| Formula | Space group | Case | Method | Remark | Result |
|---|---|---|---|---|---|
| α-SnO | P4/nmm | vacancy of O next to a vacancy of O, charge +2, atom: Sn with 2 O at 2.18 to 2.20 Å, 2.1 Å from the defect | r²SCAN ΔSCF | such values missed their lab check, which had only other elements; less sure, as charge may have moved towards the hole | ΔBE(Sn 3d) vs. defect-free bulk -0.29 eV; final-state contribution to the Sn 3d core-level shift relative to the perfect crystal -0.53 eV |
| rutile stannic oxide | P4$_{2}$/mnm, no. 136 | Sb atom occupying a Sn lattice site (Sb$_\text{Sn}$), charge +1, atom: Sn with 6 O at 2.05 to 2.11 Å, 3.2 Å from the defect | r²SCAN ΔSCF | such values missed their lab check, which had only other elements | ΔBE(Sn 3d) vs. defect-free bulk 0.49 eV; initial-state Sn 3d binding-energy shift with respect to the pristine crystal 0.50 eV; final-state contribution to the Sn 3d core-level shift relative to the perfect crystal -0.01 eV |
| germanium (Ge) | - | C substitutional paired with a Sn substitutional (C$_\text{Ge}$–Sn$_\text{Ge}$), at the measured lattice, charge 0, atom: Sn with 1 C at 2.27 Å and 3 Ge at 2.62 Å, part of the defect | HSE06 ΔSCF on r²SCAN geometries | such values missed their lab check, which had only other elements; one k-point can split like atoms by about 0.3 eV | Sn 3d binding energy minus that of tin substituting for germanium in charge state 0 0.31 eV |
| silicon (Si) | - | N substitutional paired with a Sn substitutional (N$_\text{Si}$–Sn$_\text{Si}$), charge -1, atom: Sn with 3 Si at 2.55 to 2.56 Å and 1 N at 2.98 Å, part of the defect | r²SCAN ΔSCF | such values missed their lab check, which had only other elements; one k-point can split like atoms by about 0.3 eV | Sn 3d binding energy minus that of tin substituting for silicon in charge state 0 -1.02 eV; initial-state contribution to the Sn 3d core-level shift relative to substitutional Sn on the Si site in charge state 0 -0.77 eV; final-state component of the Sn 3d CLS (vs. Sn_Si with q = 0) -0.25 eV |